Simulation summary

1. potassium carbonate (P21/m): TASK me* 6.20 mₑ
2. Cs3GaF6 (I4/mmm): DFT (PBEsol) formation energy per atom -2.76 eV/atom
3. Ti6AgAu (Pm-3): hybrid DFT (HSE06) calculated E_gap 0.00 eV
4. HfNb2P (Cmcm), (001) plane strained biaxially by +4.5%, remaining dimensions unchanged: DFT (r2SCAN) mean nearest-neighbour (NN) spacing 2.664 angstrom, distance from niobium to the closest atom in its first coordination shell 2.598 angstrom, first-shell Nb bond distance (max.) 3.271 angstrom
5. Ga4AlSb5 (Cm), -1.6% biaxial strain in the (11-20) plane: DFT (LDA) calculated minimum direct band gap 0.253 eV; vs experiment: Al0.2Ga0.8Sb (alloy, F-43m): band gap = 0.94 eV (300 K, cast ingot, p-type 8.6e17 to 2.8e18 cm-3, optical)
6. La2CoIr3B4C2 (P42/nnm): DFT (r2SCAN) mean atomic volume 12.8 Å3/atom
7. copper germanium sulfide (Imm2), +1.5% biaxial strain parallel to (100): PET-OMAD-S (machine-learned potential) strain-induced change in total energy 3.345 meV/atom, mean in-plane stress σ∥ (positive = tensile) 1.963 GPa
8. O1-nickel dioxide, -3% [0001] uniaxial strain: r²SCAN+D3(BJ) mean atomic volume 9.5 Å3/atom